1. host Hf-O bond close to the interface of an amorphous HfO2 film on amorphous InGa3Zn2O8, 3.0 Å into the amorphous HfO2 from interface 1, total charge 0, reaction: among the atoms of Hf-O + HF, a step that breaks O-Hf, O-H, O-Hf, O-Hf, Hf-O, Hf-O and Hf-F and forms Zn-O, O-Hf, O-Hf, O-Hf, O-Hf, O-Hf, O-H, Hf-F, Hf-O, Hf-F and Hf-O: r²SCAN (remark: one path at one site in one model; may include a change elsewhere in the stack; not checked against measurements) reaction energy (final less initial state) 0.06 eV